DFT results

r2SCAN+rVV10 predicts that AuBi2 (space group Fm-3m) has a density of electronic states at ε_F of 0.27 per eV per atom.
r2SCAN+rVV10 predicts that the sodium iron tin sulfide Na₂FeSnS₄ (space group I4̄) has an electron effective mass in the ab plane of 6.1 m_0 and a c-axis electron effective mass of 5.3 m_0.
r²SCAN predicts that La₂Pt₄ZnGa₃ intermetallic (space group P4̄m2) has an occupation n_5d per La atom of 2.1, an occupied La 5d band centre relative to E_F of -2.88 eV, an occupation n_4f per La atom of 0.2, an occupied La 4f band centre relative to E_F of -2.13 eV, an occupation n_5d per Pt atom of 9.0 and an occupied Pt 5d band centre relative to E_F of -3.64 eV.
r²SCAN predicts that dirhodium phosphide (space group Fm3̄m) (remark: metallic, and in good metals electrons carry most of the heat) has an electronic contribution to the thermal conductivity at 300 K (Wiedemann–Franz law) of 190 W/(m·K), a B/G ratio of 2.66, a longitudinal sound velocity v_L of 6.28 km s⁻¹, a sound velocity v_T (shear mode) of 3.14 km s⁻¹, an average sound velocity of 3.52 km s⁻¹, a Debye characteristic temperature of 436 K and an amorphous limit of the lattice thermal conductivity of 1.2 W/(m·K).
HSE06 predicts that the potassium zinc beryllium fluoride KZnBe₂F₈ (space group R3̄) has a computed smallest direct gap of 0.08 eV.
r²SCAN gives VCr₃Mn₂ intermetallic (space group Cm) an E_f of 0.0 eV/atom.
r²SCAN predicts that the copper iron oxide CuFeO (space group P4/nmm) has a wavelength of the reflectance dip of 580 nm and a reflectance at the dip of 34 %.
r2SCAN shifted to the HSE06 gap predicts that lanthanum orthophosphate (space group I4₁/a) has an energy at which direct absorption first reaches 1 per micrometre of 7.00 eV, a computed absorption onset relative to the band gap of 0.13 eV, an energy at which direct absorption first reaches 10 per micrometre of 7.21 eV, a 589 nm absorption coefficient due to k-conserving transitions of 0.00 per μm and an ideal solar cell efficiency for a 0.5 μm thick absorber with direct absorption only of 0.0 %.